DFT results

PBEsol predicts that Nb substituting for Ta in ScTaC2 (space group R-3m) (1 in 7) has a mean density of states in a window of roughly ±0.4 eV centred on E_F of 0.163 states/eV per atom.